DFT results

r2SCAN run on m-HfO2, Re replacing Hf (Re_Hf), net magnetization 1 μB (q = -4), 0 μB (q = -5) (remark: an unsure charge correction; such energies were too low in their lab check) finished: vertical defect-to-conduction-band transition energy, initial charge -5 = 1.07 eV
r2SCAN run on hexagonal La2O3 in P-3m1, Mn on La's site, net spin 3 μB at charge +1 and 4 μB at charge 0, in a metastable form at charge +1 (remark: one charge is never the lowest (negative U); may be a broken-symmetry spin state; the host also self-traps holes; such energies were too low in their lab check) finished: vertical photoionization energy for hole emission from charge state +1 = 2.72 eV
HSE06 run on β-Si3N4 in P63/m, P on N's site, on the N site with 3 Si neighbours at a mean 1.74 Å, net spin 1 μB at charge -1 and 0 μB at charge -2, in a metastable form at charge -2 (remark: one charge is never the lowest (negative U); such energies were too low in their lab check) finished: vertical defect-to-conduction-band transition energy, initial charge -2 = 2.55 eV, Eem for hole capture at q = -2 (vertical, if radiative) = 3.21 eV
r2SCAN run on beta-Ga2O3, Cr replacing Ga (Cr_Ga), Ga site type: 6 × O at mean 2.00 Å, spin polarization 2 μB at q = +1 and 3 μB at q = 0 (remark: the host also self-traps holes; such energies were too low in their lab check) finished: vertical photoionization energy for hole emission from charge state +1 = 1.65 eV